With GGA-PBE, we obtain for PtPd3Ge2Si2 (Pm) an average Pt-site bond length (6 nearest neighbors) of 2.554 Å. With GGA-PBE, we obtain for PtGe3SeSTe2 (Pm) an average Pt-site bond length (6 nearest neighbors) of 2.728 Å. Calculations on the platinum palladium nickel germanide PtPdNi2Ge4 (Pm) with GGA-PBEsol yield an average Pt-site bond length (6 nearest neighbors) of 2.515 Å.